First-principles data

Br2Cl4Cs2Se (space group I4/mmm) was studied in WC, where its elastic constant C33 equals 18.86 GPa, its elastic constant C44 equals 9.16 GPa, its Poisson's ratio (Hill average) equals 0.243, its longitudinal speed of sound in a polycrystal equals 2.470 km/s, its transverse speed of sound in a polycrystal equals 1.439 km/s and its elastic Debye temperature equals 151.2 K.
CaCuGe2Pd (space group I-4m2) was studied in GGA-PBEsol, where its elastic constant C33 equals 151.1 GPa, its elastic constant C44 equals 35.01 GPa, its Drude plasma energy (mean over directions) equals 5.685 eV, its Drude plasma energy (in the basal plane) equals 5.268 eV, its Drude plasma energy (along c) equals 6.438 eV and its resistivity times mean free path, ρλ (mean over directions) equals 11.24 10⁻¹⁶ Ω m².